With r²SCAN+rVV10 with HSE06 band edges, we obtain for F on Se's site in BiAl2Se4 [P4/nnc] (in the growth that favours it most) (remark: further charges may be stable) a defect formation energy with EF halfway between the VBM and CBM of 1.42 eV.
Calculations on Mg on Li's site in CsLiCN2 [P2/c] (in the growth that favours it most) with r²SCAN with HSE06 band edges yield a defect formation energy at the valence band maximum (q = +1) of -1.96 eV.
With DFT (r2SCAN), we obtain for orthorhombic TiMoN2 (011) [Pmmn] (outermost layer Ti, subsurface 2 N) a work function φ of 3.2 eV.
Calculations on a zirconium-on-tungsten substitution in 2H-tungsten disulfide with r²SCAN+rVV10 with HSE06 band edges (remark: further charges may be stable) yield a (-1/-2) CTL above the VBM of 0.80 eV and a (-1/-2) CTL below the CBM of 0.77 eV.